Calculated properties

r2SCAN-D4//ωB97X-D3(BJ) predicts that the gas-phase dissociative ionization e⁻ + Ti(C5Me5)(OMe) → Ti(C5Me5)⁺ + OCH3 + 2 e⁻ (remark: not checked against measurements) has a thermochemical threshold energy at 0 K of 9.99 eV. ωB97M-V//ωB97X-D3(BJ) predicts that the gas-phase ion-pair formation e⁻ + SbH2(NHMe) → SbH(NHMe)⁺ + H⁻ + e⁻ (remark: not checked against measurements) has a thermochemical threshold energy at 0 K of 8.89 eV.